Task: estimate the HSE06 result for Sn2GeS6 (R-3, no. 148) (under 1 GPa pressure).
Answer: calculated band gap 2.00 eV

Q: What does HSE06+D3 give for BaAs2O4 (R-3m, no. 166)?
A: The calculated band gap is 3.31 eV.

Q: What does PBEsol give for BiIn (P4/nmm, no. 129) (+2.4% equibiaxial strain in (110), other strain components zero) (remark: doubtful: it relaxed to a cell whose proportions differ from the given one's by over 8%)?
A: The calculated band gap is 0.00 eV.

Q: What does HSE06+D3 give for α-CO?
A: The calculated band gap is 8.04 eV.